DFT results

With PET-OMAD-S (machine-learned potential), we obtain for Sc3InAl2N6 (P-3m1) an energy of formation of -1.39 eV/atom.

Calculations on SrPtZnAl2 (#107) with PBEsol yield an elastic constant C33 of 116.8 GPa, an elastic constant C44 of 42.77 GPa, a Poisson's ratio (Hill average) of 0.316, a longitudinal speed of sound in a polycrystal of 4.199 km/s, a transverse speed of sound in a polycrystal of 2.180 km/s and an elastic Debye temperature of 268.1 K.

With PBEsol, we obtain for Sc3CuO6 (#2) a shear modulus (Hill average) of 81.36 GPa, a Young's modulus (Hill average) of 212.4 GPa, a Poisson's ratio (Hill average) of 0.305, a longitudinal speed of sound in a polycrystal of 7.955 km/s and a transverse speed of sound in a polycrystal of 4.213 km/s.

Calculations on PbZnSe2 (#122) with PBEsol yield a theoretical smallest direct gap of 1.121 eV.

With r2SCAN, we obtain for In2Ga2PAs3 (#156) (ε_[0001] = +3.6%, uniaxial) an energy relative to the unstrained cell of 12.63 meV/atom and a uniaxial stress, positive in tension of 4.389 GPa.

Calculations on Mg2VO3 (#71) with optB88-vdW (remark: doubtful: it includes the strain energy of another functional's geometry) yield an energy of formation of -2.70 eV/atom.

With r2SCAN, we obtain for ScNbSn (#129) an energy of formation of -0.50 eV/atom.

With r²SCAN0, we obtain for In5As4Sb (#160) (at 2 GPa) a theoretical smallest direct gap of 0.851 eV.